DFT results

Measurements on Pd(NO3)2 (phase not stated) find a formation enthalpy of -272 kJ/mol (298 K, anhydrous).
Task: estimate the r2SCAN+rVV10 result for palladium nitrate (Pd(NO₃)₂) (P2₁/c, #14).
Answer: formation energy per atom -0.35 eV/atom

Task: estimate the r2SCANh result for Hf₇Sn₈SiO₃₂ (Fmmm, #69).
Answer: formation energy per atom -2.74 eV/atom

Q: What does r2SCAN+rVV10 give for La₄CoIn (F-43m, #216)?
A: The formation energy per atom is -0.24 eV/atom.

Q: What does DFT-HSE06 give for SrV3O8 (C2/m)?
A: The formation energy per atom is -2.67 eV/atom.

Q: What does DFT-r2SCAN give for Pb8In15GaO40 (Cm)?
A: The formation energy per atom is -1.47 eV/atom.

Task: estimate the DFT-r2SCAN result for melilite-type Ca₂BeSi₂O₇.
Answer: formation energy per atom -3.24 eV/atom

Q: What does DFT-r2SCAN give for V12Ga3Ge (Pmmm)?
A: The formation energy per atom is -0.27 eV/atom.

Q: What does DFT-r2SCAN give for Cu₂In₂TeS₃ (C2, #5)?
A: The formation energy per atom is -0.54 eV/atom.

Task: estimate the DFT-r2SCAN result for Ti₂Rh₃Cu (P-3m1, #164).
Answer: formation energy per atom -0.72 eV/atom

Task: estimate the DFT-r2SCAN result for HfNb₂Mo (Immm, #71).
Answer: formation energy per atom -0.06 eV/atom

Task: estimate the DFT-r2SCAN result for AgNiPd₂O₆ (Cmmm, #65).
Answer: formation energy per atom -0.57 eV/atom

Q: What does DFT-r2SCAN give for Ti2MoSi6 (C222)?
A: The formation energy per atom is -0.51 eV/atom.

Task: estimate the HSE06+D3 result for ZrGeTe₄ (Cmc2₁, #36).
Answer: formation energy per atom -0.63 eV/atom

Q: What does DFT-r2SCAN give for HfCu₂Al₅ (I4/mmm, #139)?
A: The formation energy per atom is -0.32 eV/atom.

Measurements on Na2ZnO2 (phase not stated) find a formation enthalpy of -188 kcal/mol, or -1.63 eV/atom (298 K).
Task: estimate the DFT-r2SCAN result for Na₂ZnO₂ (P2₁/c, #14).
Answer: formation energy per atom -1.52 eV/atom

Q: What does DFT-r2SCAN give for Zr₃PSe₃ (P2₁/m, #11)?
A: The formation energy per atom is -1.59 eV/atom.

Measurements on SrTiO3 (Pm-3m) find a formation enthalpy of -1672.4 kJ/mol (298 K).
Q: What does DFT-r2SCAN give for cubic strontium titanate?
A: The formation energy per atom is -3.47 eV/atom.

Measurements on ScN (Fm-3m) find a formation enthalpy of -313.8 kJ/mol, or -1.626 eV/atom (cubic, 298 K).
Q: What does DFT-r2SCAN give for rock-salt scandium nitride?
A: The formation energy per atom is -2.18 eV/atom.

Task: estimate the DFT-r2SCAN result for CuHgSe2 (I-42d).
Answer: formation energy per atom -0.20 eV/atom

Q: What does r2SCAN+rVV10 give for Cu₂CdSnSeS₃ (Cm, #8)?
A: The formation energy per atom is -0.50 eV/atom.

Experiment gives Zn3(PO4)2 (phase not stated) a formation enthalpy of -2892 kJ/mol (298 K).
Q: What does DFT-HSE06 give for alpha-zinc phosphate (C2/c, #15)?
A: The formation energy per atom is -2.08 eV/atom.

Task: estimate the DFT-r2SCAN result for Sr₈Pd₂₃AuO₃₂ (I-4m2, #119).
Answer: formation energy per atom -1.29 eV/atom

Q: What does DFT-HSE06 give for zinc-blende ZnPo?
A: The formation energy per atom is -0.40 eV/atom.

Q: What does DFT-r2SCAN give for Ni3Ga (P63/mmc)?
A: The formation energy per atom is -0.26 eV/atom.